Relaxed structures from a DFT study of a recoiling Si atom in Si2N2O; sinoite structure, axes c < b < a, bonded to 3 N and 1 O, 200-atom cell at 0 K, 23° from pointing at a bonded neighbour, on a line that passes 0.6 Å from the O atom 1.5 Å ahead

They can include metastable forms, forms that only their symmetry keeps from distorting, and reference structures, such as a clean host or a free molecule. Many lattices were held, and may come from another functional. Learned potentials proposed many of the starting structures, and made any amorphous part.

A supercell after a recoil (80 N, 40 O and 80 Si atoms), relaxed in r2SCAN:
200
Lattice="8.8825 -5.4931 9.7056 -13.3237 2.7465 4.8528 0 -10.9861 -9.7056" pbc="T T T"
O -0.13 -9.791 -7.549
Si -1.7 -10.133 -7.295
N -2.073 -10.277 -5.628
N 1.799 -10.257 -5.604
N -2.652 -7.53 -5.618
O -4.592 -9.425 -5.154
O -0.129 -12.136 -5.124
O -0.127 -6.64 -5.122
Si -1.696 -11.787 -4.873
Si -6.159 -9.086 -4.86
Si -3.026 -9.051 -4.878
Si -1.699 -6.299 -4.876
Si 1.43 -11.764 -4.828
N -2.119 -11.65 -3.215
N 1.796 -11.606 -3.165
N -11.509 -8.887 -3.187
N -6.47 -8.918 -3.179
N -2.665 -8.891 -3.204
N 2.403 -8.854 -3.163
N -7.068 -6.161 -3.19
N -10.95 -6.138 -3.186
N -2.029 -6.137 -3.196
O -0.168 -9.886 -2.957
O 4.314 -12.509 -2.661
O -8.997 -9.706 -2.664
O -4.548 -7.015 -2.668
O -0.075 -4.259 -2.62
Si -1.7 -10.139 -2.496
Si 2.733 -12.849 -2.428
Si -7.443 -10.123 -2.422
Si 1.374 -10.044 -2.367
Si -11.884 -7.376 -2.428
Si -6.117 -7.39 -2.44
Si -2.975 -7.373 -2.446
Si -7.434 -4.643 -2.443
Si -1.656 -4.625 -2.439
N 2.393 -13.135 -0.75
N 6.249 -13.037 -0.764
N 2.106 -10.622 -0.753
N -7.051 -10.283 -0.757
N -2.036 -10.275 -0.806
N 1.082 -9.317 -0.78
N -6.496 -7.536 -0.767
N -2.556 -7.526 -0.78
O 2.537 -7.287 -0.776
N -10.935 -4.761 -0.752
N -7.065 -4.788 -0.768
N -2.037 -4.777 -0.769
N 2.005 -4.697 -0.774
N -2.612 -2.036 -0.774
O 4.356 -14.967 -0.287
O -0.136 -12.168 -0.293
O -4.536 -9.355 -0.296
O 4.242 -9.162 -0.338
O -9.012 -6.631 -0.278
O -0.027 -6.522 -0.332
O -4.551 -3.891 -0.285
O -0.085 -1.185 -0.28
Si 5.91 -14.558 -0.019
Si 1.434 -11.976 0.05
Si -1.702 -11.783 -0.039
Si 2.634 -9.082 -0.043
Si -6.109 -9.043 -0.014
Si -2.957 -9.037 -0.037
Si -10.578 -6.283 0.003
Si -7.439 -6.302 -0.023
Si -1.632 -6.282 -0.029
Si 1.514 -6.149 -0.017
Si -6.119 -3.555 -0.022
Si -11.888 -3.528 -0.014
Si -2.983 -3.548 -0.022
Si -1.655 -0.815 -0.02
N -2.051 -11.63 1.643
N -2.624 -8.886 1.645
N -2.007 -6.148 1.648
N 1.856 -6.127 1.643
N -7.119 -0.669 1.65
N -2.065 -0.658 1.646
N -10.895 -0.614 1.643
N 2.445 -14.436 1.674
N 6.244 -14.39 1.659
N 1.739 -11.722 1.72
N -7.084 -11.645 1.666
N 6.815 -11.646 1.657
N -6.477 -8.901 1.663
N 2.391 -8.917 1.656
N -7.077 -6.15 1.652
N -11.502 -3.357 1.669
N -6.479 -3.4 1.653
N -2.631 -3.396 1.653
N 2.483 -3.384 1.661
O -4.559 -12.499 2.144
O -0.087 -4.276 2.147
O 4.306 -12.513 2.167
O -0.124 -9.773 2.204
O -4.56 -7.015 2.19
O 4.308 -7.041 2.155
O -8.976 -4.235 2.162
O -4.601 -1.535 2.237
Si -2.995 -12.856 2.407
Si 2.753 -12.913 2.441
Si 5.876 -12.878 2.41
Si 1.437 -10.156 2.414
Si -7.442 -10.127 2.414
Si -1.695 -10.121 2.411
Si -6.137 -7.38 2.415
Si -2.981 -7.371 2.4
Si 2.747 -7.405 2.407
Si -10.536 -4.581 2.366
Si -7.408 -4.635 2.402
Si -1.667 -4.62 2.404
Si 1.496 -4.601 2.401
Si -6.186 -1.883 2.432
Si -3.014 -1.883 2.41
Si -11.815 -1.825 2.425
Si -7.443 0.854 2.402
N 2.378 -13.056 4.108
N -2.633 -13.015 4.083
N -2.083 -10.274 4.083
N 1.832 -10.297 4.084
N 6.82 -10.28 4.074
N -6.574 -7.536 4.077
N -2.618 -7.524 4.077
N 2.366 -7.538 4.075
N 6.252 -7.535 4.079
N -7.045 -4.787 4.068
N -2.08 -4.775 4.071
N 1.828 -4.772 4.077
N -6.699 -2.035 4.08
N -2.617 -2.034 4.07
N 2.38 -2.014 4.103
N -7.163 0.699 4.096
N -10.819 0.753 4.088
O -0.131 -12.114 4.591
O 4.32 -9.368 4.594
O -4.583 -9.336 4.575
O -0.124 -6.6 4.576
O 4.318 -3.881 4.572
O -4.603 -3.778 4.561
Si -1.703 -11.778 4.844
Si 1.446 -11.803 4.842
Si -6.16 -9.037 4.834
Si -3.006 -9.029 4.835
Si 2.745 -9.048 4.835
Si 5.894 -9.044 4.837
Si -7.491 -6.271 4.819
Si -1.697 -6.282 4.831
Si 1.451 -6.283 4.828
Si -6.186 -3.517 4.832
Si -3.014 -3.528 4.823
Si 2.752 -3.529 4.843
Si -7.69 -0.795 4.85
Si -11.84 1.939 4.838
Si -10.296 -0.737 4.853
N -2.639 -8.886 6.513
N 2.38 -8.899 6.508
N 6.288 -8.892 6.504
N -7.116 -6.162 6.498
N -2.065 -6.14 6.507
N 1.827 -6.144 6.5
N 6.841 -6.145 6.506
N -6.532 -3.407 6.508
N -2.656 -3.401 6.503
N 2.388 -3.389 6.515
N -7.18 -0.669 6.517
O -0.123 -9.791 7.015
O 4.333 -7.065 7
O -4.583 -7.029 6.993
O -0.119 -4.299 7.001
O -4.619 -1.55 6.979
Si -6.152 -7.383 7.249
Si -1.695 -4.621 7.249
Si -6.188 -1.886 7.247
Si -3.047 -1.886 7.248
Si -1.697 -10.12 7.271
Si -3.012 -7.369 7.257
Si 2.757 -7.387 7.255
Si 5.907 -7.383 7.258
Si -7.451 -4.648 7.262
Si 1.455 -4.633 7.26
Si -10.558 0.889 7.291
N -2.66 -7.505 8.94
N 2.39 -7.542 8.929
N -2.048 -4.76 8.928
N 1.815 -4.822 8.934
N 6.877 -4.788 8.94
N -6.507 -2.04 8.934
N -2.67 -2.022 8.926
O -0.136 -6.668 9.384
O -4.568 -3.911 9.414
Si -1.69 -6.276 9.666
Si 1.429 -6.324 9.673
Si 2.795 -3.634 9.697
Si -6.133 -3.55 9.679
Si -3.007 -3.538 9.68
Si -7.438 -0.805 9.695
N -2.644 -3.386 11.359
O -0.103 -4.227 11.793
Si -1.66 -4.587 12.099
Si -6.121 -1.884 12.113
